{"compound": "rutile TiO2", "space_group": "P42/mnm", "system": "Mg on Ti's site, charge -1, spin 1/2, about Cs symmetry, nucleus: Ti with 6 O at 1.84 to 2.08 Å, 2.08 Å from the atom with the most spin", "method": "r2SCAN on HSE06 geometries", "remark": "this charge is never the stable one; in a test radical the isotropic part was over 25% off the all-electron value", "isotropic part of the ⁴⁷Ti hyperfine tensor [MHz]": 4.72, "anisotropic HFCC b(⁴⁷Ti) in A∥ = A_iso + 2b [MHz]": -0.22}